Simulation summary

compound	symmetry	case	theory	remark	result
antipolar orthorhombic (Pbca) HfO2 with Se on 1.56% of the anion sites	-	fully relaxed Hf32O63Se supercell	PBEsol	not checked against measurements	energy relative to the polar Pca21 phase -18.5 meV per formula unit
monoclinic gallium oxide	-	nearest-neighbor V_O–Li_Ga pair, charge +1, spin 1/2, on the Ga site with 4 O at a mean 1.84 Å and the O site with 3 Ga at a mean 1.91 Å, about C1 symmetry, nucleus: O with 3 Ga at 1.86 to 2.01 Å, 2.53 Å from the atom with the most spin	HSE06	-	principal ¹⁷O hyperfine value (smallest in size) -8.47 MHz; principal ¹⁷O hyperfine value (middle in size) -8.53 MHz; principal ¹⁷O hyperfine value (largest in size) -76.9 MHz; core-polarization part of the isotropic ¹⁷O hyperfine coupling 19.3 MHz
hafnium silicate	I41/amd, #141	nearest-neighbor Ti_Hf–B_Si pair, charge 0, spin 1/2, about Cs symmetry, nucleus: Hf with 8 O at 2.09 to 2.31 Å, 2.31 Å from the atom with the most spin	DD-PBE0 on HSE06 geometries	a lower, rearranged state exists	net spin on the atom (in its Voronoi cell) -0.009 electrons
a-La2Hf2O7	-	reaction Hf-O + H2 → Hf-H + H-O of one molecule with one Hf-O bond, at one 2.15 Å bond picked for a low transition state and for a low product, with the attacked Hf bonded to 6 O, and the leaving O to 2 Hf and 2 La at angles of 90°, 123° and 126° to the bond	PBE0-D3(BJ) on r²SCAN+rVV10 geometries	a learned potential made the glass	calculated gap of the cell at Γ (before the molecule comes) 5.87 eV; calculated gap of the cell at Γ (with the molecule beside it, before it reacts) 5.89 eV; calculated gap of the cell at Γ (at the transition state) 5.90 eV; calculated gap of the cell at Γ (in the product) 5.90 eV
a-GeSe2	-	reaction Se-Se + H2S → Se-SH + H-Se of one molecule with one Se-Se bond, at one 2.34 Å bond picked for a low transition state and for a low product, with the attacked Se bonded to 1 Se and 1 Ge, and the leaving Se to 1 Se and 1 Ge at an angle of 101° to the bond, before the molecule comes	r²SCAN+rVV10	a learned potential made the glass	Bader charge of the attacked Se -0.24 e; Bader charge of the leaving Se -0.21 e
bilayer of GaSe-type GaInS2 (S-In-Ga-S from the bottom) on GaSe-type GaInS2 (S-Ga-In-S from the bottom) sliding from AbbA BccB to AbbA CaaC stacking	-	anion positions in capital letters, lowest atomic plane first	optB86b-vdW	not checked against measurements	energy of a shear domain wall (Frenkel-Kontorova model) 0.645 eV/nm; energy of a tensile domain wall (Frenkel-Kontorova model) 1.061 eV/nm; width of a tensile domain wall (Frenkel-Kontorova model) 6.34 nm
reaction MoHCp(CO)3* → MoH(CO)3* + (Cp)* on Mo(110) precovered with 11.4 O per nm²	-	1.75 nm² surface supercell	RPBE//rev-vdW-DF2	a bond is so stretched that an adsorbate may be little more than its pieces; it may split as it lands; the layer has a lower arrangement that the search missed; the barrier may be far too high, as the path may not begin at the reactant's lowest pose; the layer rearranges into a higher form than its reference, and a lower one may exist; DFT didn't follow the whole path	activation barrier from the adsorbed reactant 4.65 eV
(La, Li) co-doped BaZrO3 perovskite (1 La and 1 Li on Ba sites per 8 f.u.)	-	Pm-symmetry configuration, lowest in energy of those found, stress σ = 0, pseudocubic directions with c ≥ b ≥ a	r²SCAN+rVV10	not checked against measurements; includes local shifts around the defects	mean polar displacement of Zr along a 0.000 Å; mean polar displacement of Zr along b 0.016 Å; mean polar displacement of Zr along c 0.028 Å
amorphous In-Ga-Zn-O (In:Ga:Zn = 2:1:3)	-	O atom (bonded to 1 In and 3 Zn; 3.69 Å from the defect) at interstitial H (charge -1; as a hydroxyl; nearest metals Zn at 2.5 Å, Zn at 2.6 Å, In at 2.8 Å, Ga at 3.0 Å and In at 3.2 Å)	r²SCAN	not checked against measurements; a learned potential made the glass; it may ionize in a larger cell; metals trap two of the electrons, and in HSE06 such forms are almost never as stable as charge +1; includes a lasting rearrangement of the glass; without the cell's charged background, about 0.2 eV higher per unit of positive charge; with the core hole its sign may differ	initial-state O 1s binding-energy shift (relative to its element's mean in the defect-free film) -0.07 eV; initial-state O 1s binding-energy shift (relative to the same atom without the defect) -0.22 eV
amorphous In-Ga-Zn-O (In:Ga:Zn = 5:1:6)	-	Zn atom (neighbours O at 1.95, 2.01, 2.08, 2.09 and 2.33 Å; nearest metal Zn at 2.83 Å; 3.82 Å from the defect) at interstitial H (charge +1; as a hydroxyl; nearest metals In at 2.6 Å, Zn at 2.7 Å, In at 2.8 Å, In at 2.8 Å and Ga at 2.9 Å)	LAK ΔSCF on r²SCAN geometries	not checked against measurements; a learned potential made the glass; without the cell's charged background, about 0.2 eV higher per unit of positive charge	core-level Zn 2p binding-energy shift (relative to its element's mean in the defect-free film) 0.23 eV
Ce-doped Zn2SnO4 (P4122) with 3.12% of the Zn sites substituted (7.7×10²⁰ cm⁻³)	-	neutral dopant in a periodic supercell, site coordinated by 4 O, undoped r2SCAN lattice parameters, without SOC	LAK on r²SCAN geometries	not checked against measurements; the relaxation didn't fully converge	mean energy of the fourth-lowest majority-spin Ce f level in the conduction band (above the valence band edge) 5.31 eV; bottom of the fourth-lowest majority-spin Ce f level in the conduction band (above the valence band edge) 5.25 eV; top of the fourth-lowest majority-spin Ce f level in the conduction band (above the valence band edge) 5.39 eV; filling of the fourth-lowest majority-spin Ce f level in the conduction band 0.0 %; share on Ce of the fourth-lowest majority-spin Ce f level in the conduction band 90 %
bare monoclinic HfO2(001)	-	surface Hf atom (bonded to 4 O, and to 2 Cl of the adsorbate; 0.8 Å below the adsorbate-free surface's top heavy atom) beside intact adsorbed BCl3, coverage 0.95 per nm²	r²SCAN ΔSCF on r²SCAN+rVV10 geometries	its lab check passed, but had no case like this; the surface is metastable, as it has a lower form; its calibration, in a metal, may not carry over; at best metastable, as a reacted form is lower; a bond of the surface opens; less sure for a transition metal in a compound	core-level Hf 4f7/2 binding energy (from the vacuum level of the adsorbate-free surface, calibrated to one measured line) 22.43 eV
GaAs(110) (clean surface)	-	C atom (bonded to 3 H and Al; C-Al 1.97 Å) of intact adsorbed AlMe2Cl, θ = 0.74 nm⁻²	r²SCAN+rVV10	-	shortest bond length C-H 1.09 Å; longest bond length C-H 1.10 Å; height above the adsorbate-free surface's top heavy atom 1.8 Å
SiO2(101) (α-cristobalite, 4.9 single silanols/nm²)	-	band of the bend of OH bonded to Sn (the lower in wavenumber of 2 such; 2 modes per cell) at the reacting site before the step Sn-O-H* + HfCl4 → Sn-O-HfCl3* + HCl (earlier: SnCl4 binds at O-H and loses Cl as HCl, then H2O replaces the grafted group's Cl with OH, releasing HCl (three times)), 1.6 nm² supercell	PBEsol	not checked against measurements	infrared intensity (per cell, field normal to the surface) 31 km/mol
TaF* → Ta* + F* on Al3Ta(110), Al termination, C precoverage 9.3 nm⁻²	-	1.4 nm² surface supercell	optB88-vdW//rev-vdW-DF2	this method puts whole depositions too far uphill; the surface itself rearranges; the layer rearranges into a lower form than its reference; an adsorbed state may be short-lived; the layer has a lower arrangement that the search missed; the search may have missed a lower arrangement of the layer; may include a further rebuilding of the surface	reaction energy (each species adsorbed separately) -0.69 eV
hexagonal La2O3	P-3m1	F on O's site next to a vacancy of O, charge -3, spin 1, on the O site with 6 La at a mean 2.73 Å and the O site with 4 La at a mean 2.39 Å, about C1 symmetry, nucleus: La with 5 O at 2.35 to 3.01 Å and 1 F at 2.91 Å, with the most spin	PBEsol on HSE06 geometries	the ground state is unsure	net spin on the atom (in its Voronoi cell) 0.350 electrons
alpha-tin monoxide	P4/nmm, #129	nearest-neighbor H_i–F_O pair, charge +2, atom: F with 4 Sn at 2.26 to 2.48 Å and 4 O at 2.51 to 2.72 Å, part of the defect	r²SCAN ΔSCF	such values missed their lab check, which had only other elements	core-level F 1s binding-energy shift (relative to F on O's site at charge +1) -0.10 eV; initial-state part of the F 1s shift (relative to F on O's site at charge +1) -0.10 eV; final-state (screening) part of the F 1s shift (relative to F on O's site at charge +1) 0.00 eV
amorphous In-Ga-Zn-O (In:Ga:Zn = 1:1:2)	-	O atom (bonded to 2 In and 1 Zn; 3.90 Å from the defect) at interstitial H (charge -1; as a hydroxyl; nearest metals Zn at 2.4 Å, In at 2.6 Å, In at 2.7 Å, Ga at 2.9 Å and Zn at 2.9 Å)	LAK on r²SCAN geometries	such values missed their lab check; a learned potential made the glass; it may ionize in a larger cell; metals trap two of the electrons, and in HSE06 such forms are almost never as stable as charge +1; includes a lasting rearrangement of the glass	quadrupole coupling C_Q of ¹⁷O 3.34 MHz
Al2O3/4H-SiC(0001) stack	-	O atom (bonded to 4 Al at 1.85 to 2.27 Å; 2.4 Å from the defect's centre; 2.2 Å into the amorphous Al2O3 from the interface at the C face (000-1) of 4H-SiC) at an O vacancy (charge +2; 2.1 Å into the amorphous Al2O3 from the interface at the C face (000-1) of 4H-SiC) in a stack	PBEsol ΔSCF on HSE06 geometries	atoms' shifts narrowly missed their lab check; one small model of the interface; includes a wider rearrangement of the stack	core-level O 1s binding-energy shift (relative to the same atom without the defect) 1.51 eV; initial-state part of the O 1s shift (relative to the same atom without the defect) 1.60 eV; final-state (screening) part of the O 1s shift (relative to the same atom without the defect) -0.09 eV
germanium	-	nearest-neighbor V_Ge–S_Ge pair, C_3v configuration in the -2 charge state, lattice constants fixed at measured values	HSE06	-	mean distance from S to 3 Ge neighbours (for the defect's S, 64-site cell, one k-point) 2.418 Å
HBr-modified α-Al2O3(1-102) (1.6 molecules/nm² adsorbed on the bare surface)	-	surface unit cell of 1.22 nm²	HSE06//r²SCAN+rVV10	-	highest occupied level of the slab's upper half (relative to vacuum) -7.85 eV; lowest unoccupied level of the slab's upper half (relative to vacuum) -2.22 eV
gaseous BCl2(hmds)	-	name: (bis(trimethylsilyl)amino)dichloroborane	PBE0-D3(BJ)//ωB97X-D3(BJ)	not checked against measurements; the ion is at best metastable	anion vertical detachment energy 1.59 eV
Ge on Si's site near the interface of HfO2/SiO2 on Si(001)	-	0.7 Å into the amorphous SiO2 from interface 2, the first interface of SiO2 with HfO2, at a site bonded to 4 O	TASK	one site in one model; one charge is only metastable; includes a wider rearrangement of the stack; not converged with the cell's size; the same calculation in HSE06 missed its lab check	transition level above valence band of Si (0/-2) -0.05 eV; transition level above valence band of Si (-1/-2) -0.58 eV
interstitial O near the interface of Al2O3 on cation-terminated In0.5Ga0.5As(001)	-	0.8 Å into the In0.5Ga0.5As from interface 2, the lower cation-terminated (001) face of In0.5Ga0.5As against Al2O3, bonded to 1 As + 1 In at charge 0, bonded to 1 Ga + 2 In at charge -2	HSE06	one site in one model	net spin moment (charge state -1) 1 μB; length of the O atom's shortest bond, to Ga (charge state -1) 1.898 Å; intrinsic atomic orbital (IAO) charge of the O atom (charge state -1) -0.83 e; largest Hirshfeld spin of one atom, on As (charge state -1) 0.34 μB
cadmium selenide	P63mc, #186	wurtzite, uniaxial tension along [2-1-10], all other stress components relaxed	RPBE	-	true tensile stress (at 15% tensile strain) 4.28 GPa; true tensile stress (at 17.5% tensile strain) 4.61 GPa; true tensile stress (at 20% tensile strain) 4.84 GPa; true tensile stress (at 22.5% tensile strain) 4.99 GPa; true tensile stress (at 25% tensile strain) 5.08 GPa; true tensile stress (at 27.5% tensile strain) 5.07 GPa
amorphous In-Ga-Zn-O (In:Ga:Zn = 5:1:3)	-	In atom (bonded to 6 O; 3.95 Å from the defect) at an O vacancy holding one H (charge +1; as H on metal; the missing O was bonded to 2 In and 2 Zn; nearest metals In at 1.9 Å, Zn at 2.0 Å, Zn at 2.4 Å, In at 2.6 Å and Ga at 3.5 Å)	LAK on r²SCAN geometries	such values missed their lab check, which had only other elements; a learned potential made the glass	quadrupole coupling C_Q of ¹¹⁵In 190 MHz
vacancy of B beside O on N's site in free-standing monolayer h-BN	-	-	r²SCAN+rVV10 + SOC	the conduction band edge is a weakly bound state; such values missed their lab check	transition level below conduction band (0/-1) 2.85 eV
the aqueous cleavage of the Ge-O bond of Ge(OH)3-OGe(OH)3 (a cluster model of GeO2) by OH⁻	-	no further explicit waters, etchant at 1 mol/L, associative path	ωB97M-V/SMD//B3LYP-D4	this method missed its lab check; the change with temperature is unreliable; with so few waters the barrier may be far off	Gibbs energy barrier at 80 °C (largest rise from the reactants or any minimum reached first) 33.6 kJ/mol; log10 of the Eyring rate per bond in s⁻¹ (80 °C, 1 mol/L of etchant) 7.9
aluminum nitride	-	Zr_Al, RTA at 300 K, q = -1, S = 2/2, n_def = 1×10²⁰ cm⁻³, without phonon–carrier scattering	r²SCAN + T-matrix and Boltzmann transport	this method missed its lab check on dopants that give free carriers; the defect's scattering is probably a little low; leaves out scattering by the defect's spin or reorientation	phonon frequency (below which 50% of the heat is carried) 3.1 THz; phonon mean free path (below which 50% of the heat is carried) 220 nm
neutral complex [Zr(C6H4NO2)(OH)3(H2O)] in water	-	octahedral, singlet, ligand bound by 1 carboxyl O and 1 ring N; ligand, in any protonation state: picolinate	ωB97M-V/SMD//B3LYP-D4 with 12 explicit outer waters	-	total intrinsic atomic orbital charge on the outer waters 0.00 e
amorphous InGaZnO4 of low density (5.24 g/cm³)	-	O atom (bonded to 1 Ga and 2 Zn; 3.21 Å from the defect) at interstitial H (charge +1; as a hydroxyl; nearest metals Ga at 2.4 Å, In at 2.6 Å, Zn at 2.7 Å, Ga at 2.9 Å and Zn at 3.4 Å)	LAK on r²SCAN geometries	such values missed their lab check; a learned potential made the glass	quadrupole coupling C_Q of ¹⁷O 4.21 MHz
cubic diamond (carbon)	-	nearest-neighbor Mg_C–Al_C pair, lowest formation energy configuration for each q	r²SCAN	-	transition level above valence band (0/-1) 1.15 eV; pressure coefficient of the transition level's height above the valence band (0/-1) 1 meV/GPa; pressure coefficient of the transition level's depth below the conduction band (0/-1) 4 meV/GPa